DFT results

r2SCAN+rVV10 with PBEsol's Born charges and ε∞ predicts that (Y, F) co-doped rutile TiO₂ with 1 Y replacing Ti and 1 F replacing O in 8 formula units (most stable configuration found, fully relaxed cell, monoclinic Cm, parent rutile axes with a ≤ b, monodomain, constant strain, T = 0 K) (remark: this method missed its lab check; undoped rutile TiO2 comes out much too soft) has an ε_r along c between E = −1 and +1 MV/cm of 62.2, a dielectric polarization induced by a c-axis bias of 1 MV/cm of the stiffer polarity of 5.40 μC/cm2, a U_stored (1 MV/cm, E ∥ c, stiffer polarity) of 2.68 J/cm³, a field-induced polarisation along c at 1 MV/cm, softer sense of 5.43 μC/cm2 and a dielectric energy storage density at 1 MV/cm along the more polarizable of the +c and −c directions of 2.69 J/cm³.
r2SCAN+rVV10 with PBEsol's Born charges and ε∞ gives TiO₂:Mg,H (rutile, 1 Mg_Ti + 2 H_i in 16 f.u.) (lowest arrangement found, stress-free, space group P-1, the ideal rutile cell's axes a ≤ b, single domain at 0 K and fixed strain) (remark: this method missed its lab check; the rutile cell can't hold a distortion that may lower it; functionals disagree on whether it's polar; undoped rutile TiO2 comes out much too soft) an ε_r along c between E = −1 and +1 MV/cm of 210, an induced polarization along c at 1 MV/cm of 18.49 μC/cm2 and an energy storage density at 1 MV/cm along c of 8.01 J/cm³.
PBEsol gives SrTiO₃ perovskite with 2 Ga on Ti sites and 1 oxygen vacancy per 4 f.u. (lowest arrangement found, stress-free, space group Amm2, pseudocubic axes a ≤ b ≤ c, single domain at 0 K and fixed strain) (remark: the same calculation in r2SCAN+rVV10 missed its lab check; the cell is polar, so this may be a frozen ferroelectric's response; omits the quantum motion that keeps real SrTiO3 non-polar) an ε_r along b between E = −1 and +1 MV/cm of 92.1, an induced polarisation along the b axis at 1 MV/cm of 8.07 μC/cm2 and an energy storage density at 1 MV/cm along b of 3.64 J/cm³.
PBEsol predicts that a periodic stack of TiO₂ and HfO₂ (001) layers sharing one rutile lattice (5/1 cation-layer stacking, stress-free C2/m structure, ideal rutile axes, a ≤ b, monodomain, clamped-cell response at 0 K) (remark: the same calculation in r2SCAN+rVV10 missed its lab check; the rutile cell can't hold a distortion that may lower it; undoped rutile TiO2 comes out much too soft) has a relative permittivity perpendicular to the layers, evaluated between ±1 MV/cm of 283, an induced polarization P_ind (1 MV/cm, E ⊥ layers) of 25.00 μC/cm2 and an out-of-plane ESD at 1 MV/cm of 8.86 J/cm³.
r2SCAN+rVV10 with PBEsol's Born charges and ε∞ gives the 4-formula-unit SrTiO₃ perovskite supercell with 3 Ba substituted for Sr (lowest arrangement found, (001) film at +3% biaxial strain, space group Pmm2, pseudocubic axes a ≤ b, single domain at 0 K and fixed strain) (remark: this method missed its lab check; for one orientation of the dopants; the cell is polar, so this may be a frozen ferroelectric's response; omits the quantum motion that keeps real SrTiO3 non-polar) an effective out-of-plane k value over ±1 MV/cm of 67.5, an induced out-of-plane polarisation at a field of 1 MV/cm of 5.89 μC/cm2 and an ESD (1 MV/cm, field normal to film) of 2.86 J/cm³.
PBEsol gives a perovskite SrTiO₃/SrZrO₃ (111) superlattice (alternating slabs of 1 and 3 cation planes, no applied stress, P21/c, pseudocubic basis (a ≤ b ≤ c), constant-strain value for one domain at 0 K) (remark: not checked against measurements; omits the quantum motion that keeps real SrTiO3 non-polar) a relative permittivity perpendicular to the layers, evaluated between ±1 MV/cm of 51.6, an induced polarization P_ind (1 MV/cm, E ⊥ layers) of 4.48 μC/cm2 and an out-of-plane ESD at 1 MV/cm of 2.23 J/cm³.
PBEsol predicts that the 8-formula-unit anatase TiO₂ supercell with 1 Ce substituted for Ti (stress-free, space group Cm, the ideal anatase cell's axes a ≤ b, single domain at 0 K and fixed strain) (remark: the same calculation in r2SCAN+rVV10 missed its lab check; functionals give different space groups; the cell is polar, so this may be a frozen ferroelectric's response) has an a-axis relative permittivity between −1 and +1 MV/cm of 95.6, an electric-field-induced polarisation at 1 MV/cm along the stiffer of the ±a directions of 6.91 μC/cm2, an energy storage density (ESD) at 1 MV/cm in the stiffer of the ±a directions of 2.87 J/cm³, a dielectric polarisation induced along a by a 1 MV cm⁻¹ field in the higher-permittivity sense of 9.84 μC/cm2 and an energy-storage density W at E = 1 MV/cm (E ∥ a, softer sense) of 3.00 J/cm³.
LDA predicts that rutile TiO2 ((001) film strained 25% of the way to the lattice of MoO2, space group I212121, the ideal rutile cell's axes a ≤ b, single domain at 0 K and fixed strain) (remark: the same calculation in r2SCAN+rVV10 missed its lab check; its symmetry isn't settled; undoped rutile TiO2 comes out much too soft) has an effective out-of-plane k value over ±1 MV/cm of 357, an induced out-of-plane polarisation at a field of 1 MV/cm of 31.53 μC/cm2 and an ESD (1 MV/cm, field normal to film) of 12.27 J/cm³.
PBEsol gives a perovskite SrTiO₃/CaTiO₃ (110) superlattice (1 and 1 cation planes in turn, stress-free, space group P42mc, pseudocubic axes a ≤ b, single domain at 0 K and fixed strain) (remark: the same calculation in r2SCAN+rVV10 missed its lab check; the cell is polar, so this may be a frozen ferroelectric's response; omits the quantum motion that keeps real SrTiO3 non-polar) a relative permittivity perpendicular to the layers, evaluated between ±1 MV/cm of 141, an induced polarization P_ind (1 MV/cm, E ⊥ layers) of 12.41 μC/cm2 and an out-of-plane ESD at 1 MV/cm of 5.69 J/cm³.
r2SCAN+rVV10 with PBEsol's Born charges and ε∞ gives CaTiO₃ perovskite with 2 Nb on Ti sites and 1 calcium vacancy per 8 f.u. (lowest-energy config. found, stress = 0, SG P1, pseudocubic a ≤ b ≤ c, single domain, 0 K, const. strain) (remark: this method missed its lab check; the cell is polar, so this may be a frozen ferroelectric's response; r2SCAN+rVV10 overestimates undoped CaTiO3's permittivity) an a-axis relative permittivity between −1 and +1 MV/cm of 117, an electric-field-induced polarisation at 1 MV/cm along the stiffer of the ±a directions of 10.01 μC/cm2, an energy storage density (ESD) at 1 MV/cm in the stiffer of the ±a directions of 4.81 J/cm³, a dielectric polarisation induced along a by a 1 MV cm⁻¹ field in the higher-permittivity sense of 10.51 μC/cm2 and an energy-storage density W at E = 1 MV/cm (E ∥ a, softer sense) of 4.94 J/cm³.
PBEsol gives Ruddlesden-Popper Ca2ZrO4 ((001) film at +2% biaxial strain, space group Pbca, the ideal Ruddlesden-Popper cell's axes a ≤ b, single domain at 0 K and fixed strain) (remark: not checked against measurements) an effective out-of-plane k value over ±1 MV/cm of 14.4, an induced out-of-plane polarisation at a field of 1 MV/cm of 1.19 μC/cm2 and an ESD (1 MV/cm, field normal to film) of 0.59 J/cm³.
LDA gives a perovskite SrTiO₃/SrHfO₃ (111) superlattice (2 and 2 cation planes in turn, stress-free, space group Pc, pseudocubic axes a ≤ b ≤ c, single domain at 0 K and fixed strain) (remark: the same calculation in r2SCAN+rVV10 missed its lab check; omits the quantum motion that keeps real SrTiO3 non-polar) a relative permittivity perpendicular to the layers, evaluated between ±1 MV/cm of 58.2, a polarization induced by 1 MV/cm (normal to the layers, in the stiffer sense) of 5.00 μC/cm², an energy density stored at 1 MV/cm (normal to the layers, in the stiffer sense) of 2.49 J/cm³, a polarization induced by 1 MV/cm (normal to the layers, in the softer sense) of 5.12 μC/cm² and an energy density stored at 1 MV/cm (normal to the layers, in the softer sense) of 2.56 J/cm³.
r2SCAN+rVV10 with PBEsol's Born charges and ε∞ predicts that Ruddlesden-Popper Sr₂TiO₄ with 2 Sr replaced by Ca per 4 formula units (lowest arrangement found, stress-free, space group Cm, the ideal Ruddlesden-Popper cell's axes a ≤ b, single domain at 0 K and fixed strain) (remark: this method missed its lab check; its symmetry isn't settled) has an ε_r along b between E = −1 and +1 MV/cm of 76.0, an induced polarization along b at 1 MV/cm (stiffer sense) of 6.05 μC/cm2, a b-axis energy storage density (ESD) at 1 MV/cm in the stiffer sense of 2.91 J/cm³, a b-axis polarisation at 1 MV/cm relative to zero field (softer sense) of 7.22 μC/cm2 and an energy-storage density W at E = 1 MV/cm (E ∥ b, softer polarity) of 2.95 J/cm³.
PBEsol gives the 8-formula-unit SrTiO₃ perovskite supercell with 4 Zr substituted for Ti (one quasi-random cell, stress-free, space group Cc, pseudocubic axes a ≤ b ≤ c, single domain at 0 K and fixed strain) (remark: the same calculation in r2SCAN+rVV10 missed its lab check; seems to include a switch that may be irreversible; the cell is polar, so this may be a frozen ferroelectric's response; omits the quantum motion that keeps real SrTiO3 non-polar) an a-axis relative permittivity between −1 and +1 MV/cm of 175, an electric-field-induced polarisation at 1 MV/cm along the stiffer of the ±a directions of 5.48 μC/cm2, an energy storage density (ESD) at 1 MV/cm in the stiffer of the ±a directions of 2.62 J/cm³, a dielectric polarisation induced along a by a 1 MV cm⁻¹ field in the higher-permittivity sense of 25.34 μC/cm2 and an energy-storage density W at E = 1 MV/cm (E ∥ a, softer sense) of 8.27 J/cm³.
LDA gives (Ba, F) co-doped rutile TiO₂ with 1 Ba replacing Ti and 2 F replacing O in 8 formula units (energetically preferred among the configurations studied, no residual stress, space group No. 44 (Imm2), a ≤ b (ideal rutile host axes), monodomain at 0 K with strain held fixed) (remark: the same calculation in r2SCAN+rVV10 missed its lab check; the rutile cell is partly reconstructed; undoped rutile TiO2 comes out much too soft) an ε_r along b between E = −1 and +1 MV/cm of 29.1, an induced polarization along b at 1 MV/cm (stiffer sense) of 2.47 μC/cm2, a b-axis energy storage density (ESD) at 1 MV/cm in the stiffer sense of 1.22 J/cm³, a b-axis polarisation at 1 MV/cm relative to zero field (softer sense) of 2.50 μC/cm2 and an energy-storage density W at E = 1 MV/cm (E ∥ b, softer polarity) of 1.25 J/cm³.
LDA gives perovskite SrTiO3 with 1 Mg for Sr in 8 formula units (stress-free, space group Amm2, pseudocubic axes a ≤ b ≤ c, single domain at 0 K and fixed strain) (remark: the same calculation in r2SCAN+rVV10 missed its lab check; the cell is polar, so this may be a frozen ferroelectric's response; omits the quantum motion that keeps real SrTiO3 non-polar) an a-axis relative permittivity between −1 and +1 MV/cm of 112, a P_ind along a at 1 MV/cm of 9.80 μC/cm2 and a dielectric energy density under a field of 1 MV/cm applied along a of 4.47 J/cm³.
LDA gives Zr-doped rutile TiO₂ (1 Zr replacing Ti in 8 formula units) ((001) film at +2% biaxial strain, space group C2, the ideal rutile cell's axes a ≤ b, single domain at 0 K and fixed strain) (remark: the same calculation in r2SCAN+rVV10 missed its lab check; functionals disagree on how polar it is; the cell is polar, so this may be a frozen ferroelectric's response; undoped rutile TiO2 comes out much too soft) an effective out-of-plane k value over ±1 MV/cm of 193, an induced out-of-plane polarisation at a field of 1 MV/cm of 17.00 μC/cm2 and an ESD (1 MV/cm, field normal to film) of 8.29 J/cm³.
LDA gives B1 MgO with 6 substitutional Be on the Mg sublattice per 16-formula-unit supercell (one stress-free quasi-random supercell, space group: P1, pseudocubic axes: a ≤ b ≤ c, single domain, temperature: 0 K, strain: fixed) (remark: not checked against measurements; the rock-salt cell is probably only metastable; the rock-salt cell is far from its ideal form; r2SCAN+rVV10 misses the rise in permittivity seen in real (Be,Mg)O films) an ε_r along c between E = −1 and +1 MV/cm of 10.2, an induced polarization along c at 1 MV/cm of 0.81 μC/cm2 and an energy storage density at 1 MV/cm along c of 0.41 J/cm³.
r2SCAN+rVV10 with PBEsol's Born charges and ε∞ gives SrTiO₃ with the perovskite structure ((110) film clamped to the lattice of SrNbO3, space group Cc, pseudocubic axes a ≤ b, single domain at 0 K and fixed strain) (remark: this method missed its lab check; the cell is polar, so this may be a frozen ferroelectric's response; omits the quantum motion that keeps real SrTiO3 non-polar) an effective out-of-plane k value over ±1 MV/cm of 88.7, an induced out-of-plane polarisation at a field of 1 MV/cm of 7.77 μC/cm2 and an ESD (1 MV/cm, field normal to film) of 4.27 J/cm³.
LDA predicts that rutile TiO2 with 1 Sr for Ti and 2 F for O in 16 formula units (lowest arrangement found, stress-free, space group P1, the ideal rutile cell's axes a ≤ b, single domain at 0 K and fixed strain) (remark: the same calculation in r2SCAN+rVV10 missed its lab check; the rutile cell can't hold a distortion that may lower it; the cell is polar, so this may be a frozen ferroelectric's response; undoped rutile TiO2 comes out much too soft) has an ε_r along c between E = −1 and +1 MV/cm of 249, a dielectric polarization induced by a c-axis bias of 1 MV/cm of the stiffer polarity of 19.30 μC/cm2, a U_stored (1 MV/cm, E ∥ c, stiffer polarity) of 8.63 J/cm³, a field-induced polarisation along c at 1 MV/cm, softer sense of 24.66 μC/cm2 and a dielectric energy storage density at 1 MV/cm along the more polarizable of the +c and −c directions of 10.99 J/cm³.
LDA predicts that rutile TiO₂ with 4 O replaced by F and 1 titanium vacancy in a supercell of 8 formula units (lowest arrangement found, stress-free, space group C2/m, the ideal rutile cell's axes a ≤ b, single domain at 0 K and fixed strain) (remark: the same calculation in r2SCAN+rVV10 missed its lab check; undoped rutile TiO2 comes out much too soft) has an ε_r along b between E = −1 and +1 MV/cm of 70.7, an induced polarisation along the b axis at 1 MV/cm of 6.17 μC/cm2 and an energy storage density at 1 MV/cm along b of 3.05 J/cm³.
PBEsol predicts that SrHfO₃ with the perovskite structure ((001) thin film at a biaxial misfit strain of +2%, Pnma symmetry, a ≤ b in pseudocubic notation, single-domain state at 0 K, mechanically clamped) (remark: not checked against measurements) has an effective out-of-plane k value over ±1 MV/cm of 28.3, an induced out-of-plane polarisation at a field of 1 MV/cm of 2.41 μC/cm2 and an ESD (1 MV/cm, field normal to film) of 1.21 J/cm³.
PBEsol predicts that rutile TiO₂ with 2 Ti replaced by Al and 1 oxygen vacancy in a supercell of 8 formula units (lowest-energy config. found, (001) film, +2% biaxial strain, SG Cm, ideal rutile axes a ≤ b, single-domain, 0 K, const. strain) (remark: the same calculation in r2SCAN+rVV10 missed its lab check; the cell is polar, so this may be a frozen ferroelectric's response; undoped rutile TiO2 comes out much too soft) has an effective out-of-plane k value over ±1 MV/cm of 85.2, a P_ind normal to the film (E = 1 MV/cm, stiffer sense) of 6.89 μC/cm2 and an out-of-plane W_st at 1 MV/cm (stiffer field polarity) of 3.30 J/cm³.
LDA predicts that Si-doped rutile TiO₂ (1 Si replacing Ti in 8 formula units) ((110) film clamped to the lattice of RuO2, space group P1, the ideal rutile cell's axes a ≤ b, single domain at 0 K and fixed strain) (remark: the same calculation in r2SCAN+rVV10 missed its lab check; for one orientation of the dopants; seems to include a switch that may be irreversible; the cell is polar, so this may be a frozen ferroelectric's response; undoped rutile TiO2 comes out much too soft) has an effective out-of-plane k value over ±1 MV/cm of 117, a P_ind normal to the film (E = 1 MV/cm, stiffer sense) of 7.11 μC/cm2 and an out-of-plane W_st at 1 MV/cm (stiffer field polarity) of 3.32 J/cm³.
PBEsol predicts that GeO₂ in its anatase form (stress-free, space group I41/amd, the ideal anatase cell's axes a ≤ b, single domain at 0 K and fixed strain) (remark: the same calculation in r2SCAN+rVV10 missed its lab check) has an ε_r along b between E = −1 and +1 MV/cm of 13.7, an induced polarisation along the b axis at 1 MV/cm of 1.13 μC/cm2 and an energy storage density at 1 MV/cm along b of 0.56 J/cm³.
PBEsol predicts that anatase TiO2 with 1 B for Ti and 1 F for O in 8 formula units (lowest arrangement found, stress-free, space group P1, the ideal anatase cell's axes a ≤ b, single domain at 0 K and fixed strain) (remark: the same calculation in r2SCAN+rVV10 missed its lab check; the cell is polar, so this may be a frozen ferroelectric's response) has an a-axis relative permittivity between −1 and +1 MV/cm of 51.2, an electric-field-induced polarisation at 1 MV/cm along the stiffer of the ±a directions of 4.36 μC/cm2, an energy storage density (ESD) at 1 MV/cm in the stiffer of the ±a directions of 2.15 J/cm³, a dielectric polarisation induced along a by a 1 MV cm⁻¹ field in the higher-permittivity sense of 4.53 μC/cm2 and an energy-storage density W at E = 1 MV/cm (E ∥ a, softer sense) of 2.26 J/cm³.
LDA gives anatase-type TiO₂ containing 2 interstitial Li and 2 Ti-site Al for every 8 formula units (stress-free P-4m2 cell, most stable atomic arrangement found, axes from the ideal anatase lattice (a ≤ b), evaluated for a single domain at 0 K with strain clamped) (remark: the same calculation in r2SCAN+rVV10 missed its lab check) an ε_r along b between E = −1 and +1 MV/cm of 59.3, an induced polarisation along the b axis at 1 MV/cm of 5.16 μC/cm2 and an energy storage density at 1 MV/cm along b of 2.49 J/cm³.
r2SCAN+rVV10 with PBEsol's Born charges and ε∞ predicts that the 4-formula-unit SrTiO₃ perovskite supercell with 1 Hf substituted for Ti ((001) epi film, biaxial strain +3%, SG P2, pc axes a ≤ b, single domain, 0 K, const. strain) (remark: this method missed its lab check; for one orientation of the dopants; the cell is polar, so this may be a frozen ferroelectric's response; omits the quantum motion that keeps real SrTiO3 non-polar) has an effective out-of-plane k value over ±1 MV/cm of 99.9, an induced out-of-plane polarisation at a field of 1 MV/cm of 8.75 μC/cm2 and an ESD (1 MV/cm, field normal to film) of 3.55 J/cm³.
LDA predicts that the 4-formula-unit SrTiO₃ perovskite supercell with 1 C substituted for Ti (stress-free, space group P1, pseudocubic axes a ≤ b ≤ c, single domain at 0 K and fixed strain) (remark: the same calculation in r2SCAN+rVV10 missed its lab check; the cell is polar, so this may be a frozen ferroelectric's response; omits the quantum motion that keeps real SrTiO3 non-polar) has an ε_r along c between E = −1 and +1 MV/cm of 55.4, a dielectric polarization induced by a c-axis bias of 1 MV/cm of the stiffer polarity of 4.62 μC/cm2, a U_stored (1 MV/cm, E ∥ c, stiffer polarity) of 2.23 J/cm³, a field-induced polarisation along c at 1 MV/cm, softer sense of 5.01 μC/cm2 and a dielectric energy storage density at 1 MV/cm along the more polarizable of the +c and −c directions of 2.47 J/cm³.
PBEsol gives a rutile cell of 16 TiO₂ formula units in which 1 Ga and 1 Ta occupy Ti sites (lowest arrangement found, stress-free, space group Fmmm, the ideal rutile cell's axes a ≤ b, single domain at 0 K and fixed strain) (remark: the same calculation in r2SCAN+rVV10 missed its lab check; its symmetry isn't settled; undoped rutile TiO2 comes out much too soft) an ε_r along b between E = −1 and +1 MV/cm of 230, an induced polarisation along the b axis at 1 MV/cm of 20.24 μC/cm2 and an energy storage density at 1 MV/cm along b of 6.76 J/cm³.
r2SCAN+rVV10 with PBEsol's Born charges and ε∞ predicts that Ruddlesden-Popper Sr₂TiO₄ with 4 Sr replaced by Ca per 4 formula units (lowest arrangement found, stress-free, space group P-421m, the ideal Ruddlesden-Popper cell's axes a ≤ b, single domain at 0 K and fixed strain) (remark: this method missed its lab check) has an ε_r along b between E = −1 and +1 MV/cm of 62.3, an induced polarisation along the b axis at 1 MV/cm of 5.42 μC/cm2 and an energy storage density at 1 MV/cm along b of 2.66 J/cm³.
LDA predicts that rutile TiO2 with 1 Al for Ti and 1 interstitial H in 8 formula units (lowest arrangement found, (101) film clamped to the lattice of SnO2, space group P1, the ideal rutile cell's axes, single domain at 0 K and fixed strain) (remark: the same calculation in r2SCAN+rVV10 missed its lab check; for one orientation of the dopants; the cell is polar, so this may be a frozen ferroelectric's response; undoped rutile TiO2 comes out much too soft) has an effective out-of-plane k value over ±1 MV/cm of 71.8, a P_ind normal to the film (E = 1 MV/cm, stiffer sense) of 6.13 μC/cm2 and an out-of-plane W_st at 1 MV/cm (stiffer field polarity) of 3.03 J/cm³.